Simulation summary

Within r²SCAN, a Ca atom occupying a Co lattice site in full-Heusler MnCo₂Si (site fraction 1/16) is found to have a density of states within about 0.4 eV of the Fermi energy of 0.346 states/eV per atom, a spin polarization near EF of 52.92 %, a M_tot per cell of 39.06 Bohr magnetons and a maximum local spin moment of 3.291 Bohr magnetons.
A Pd atom occupying a Rh lattice site in Ga3 Rh2 Sr2 (space group #12) (site fraction 1/8) was studied in GGA-PBEsol (remark: doubtful: the cells may differ in a second way, such as a distortion that only some of them made, so their differences needn't come from the stated change), where its ΔE_sub equals -0.2 eV.
Within r²SCAN, a neutral Be monovacancy (11-fold site) in B1 Be4 (space group #129) (supercell of 40 atoms) is found to have a mean radial shift ⟨Δr⟩ of the defect's first neighbours (negative if inward) of -0.040 angstrom and a largest host-atom relaxation distance of 0.191 angstrom.
Within OFR2, a Pb atom occupying an In lattice site (site 2 of 4) in Au3 Bi1 In4 Sn1 (space group #156) (site fraction 1/16) (remark: doubtful: it includes the strain energy of another functional's geometry) is found to have a ΔE_sub of 0.3 eV.
A Te atom occupying a Se lattice site in ordered PbS₀.₇₅Se₀.₂₅ (space group #47) (site fraction 1/4) was studied in GW (G₀W₀@r²SCAN), where its computed largest energy gap near the Fermi level equals 0.728 eV and its computed E_gap (HOMO-LUMO) equals 0.728 eV.
A (100) slab of B1 C2 La1 Y1 (space group #107) (11.2 Å thick) was studied in HSE12 (remark: doubtful: it includes the strain energy of another functional's geometry), where its γ_surf equals 1.4 J/m2.
Within GGA-PBEsol, a neutral Hf monovacancy in Al1 Fe2 Hf1 (space group #123) (supercell of 32 atoms) is found to have a density of states within about 0.4 eV of the Fermi energy of 0.912 states/eV per atom, a spin polarization near EF of -43.90 %, a M_tot per cell of 11.16 Bohr magnetons and a maximum local spin moment of 1.459 Bohr magnetons.
Within GGA-PBEsol, a Lu atom occupying an Y lattice site in Au4 Mg1 Y1 Zn2 (space group #166) (site fraction 1/4) is found to have a ΔE_sub of 0.2 eV.
Within GGA-PBEsol, a (112̄0) slab of Ce1 Cu2 Li1 P2 (space group #164) (4.0 Å thick) is found to have a magnetic moment of 0.2 μB/atom.
Within PET-MAD-S 1.6 (machine-learned potential), a (101) slab of ordered Ba₀.₈Ca₀.₂F₂ (space group #87) (10.2 Å thick) is found to have a γ_surf of 0.6 J/m2.
Within DFT-LDA, the (110) surface of CaGaI3 (space group C2/m) (6.5 Å film) is found to have a computed minimum direct band gap of 3.030 eV.
Within SG4, Al6 Co5 Ni1 (space group #10) is found to have a density of states within about 0.4 eV of the Fermi energy of 0.546 states/eV per atom.
Mo1 Pd7 Rh1 (space group #42) was studied in r²SCAN, where its average distance from Rh to its 12 nearest neighbors equals 2.735 angstrom.
Cs1 Nb1 Se1 Te3 Tl2 (space group #8) was studied in r²SCAN (remark: doubtful), where its electron band mass equals 0.79 m₀.
A (112̄0) slab of Ag1 Ga1 Zn2 (space group #160) (5.8 Å thick) was studied in GGA-PBEsol, where its computed band gap equals 0.0 eV.
Within HSE, a (110) slab of Al1 Mo1 Nb1 Ti1 (space group #99) (6.9 Å thick) is found to have a WF of 4.6 eV.
A (001) film of Ba1 Ca1 Sn1 (about 10 Å thick, with strontium in place of the outermost barium) was studied in HSE, where its computed band gap equals 0.6 eV.
Within HISS, a (001) slab of Bi4 Ti1 (space group #15) (4.5 Å thick) is found to have a density of states within about 0.2 eV of the Fermi energy of 0.300 states/eV per atom.
Within HSE, a neutral Al monovacancy in ordered Sc₁.₅Al₀.₅N (space group #194) (supercell of 48 atoms) is found to have a density of states within about 0.4 eV of the Fermi energy of 0.274 states/eV per atom.
Within GGA-PBEsol, a neutral W-on-Mo antisite in Nb2WMo (space group P4/mmm) (32-atom cell) is found to have a density of states within about 0.4 eV of the Fermi energy of 0.644 states/eV per atom.
Within HSE, a (110) slab of Fe1 Nb2 Pd1 (space group #123) (7.9 Å thick) (remark: doubtful: it includes the strain energy of another functional's geometry) is found to have a γ_surf of 2.2 J/m2.
Br3 Cl1 Ge1 Rb2 (space group #71) was studied in GGA-PBEsol, where its hole conductivity effective mass (directional harmonic mean) equals 0.144 m₀, its isotropic shear modulus μ (Hill approximation) equals 8.52 GPa, its aggregate Young's modulus Y (VRH) equals 22.32 GPa, its Poisson's ratio (Hill) equals 0.310 and its aggregate compressional wave velocity VP equals 2.920 km/s.
Within HSE12, a (110) slab of Au2 Cs1 P1 (space group #63) (8.7 Å thick) is found to have an ionization potential (IP) of 3.8 eV.
Within HSE, Ca1 Cu1 Ga1 Pd1 (space group #160) is found to have a density of states within about 0.2 eV of the Fermi energy of 0.389 states/eV per atom and an average band velocity magnitude at EF of 8.603 10⁵ m/s.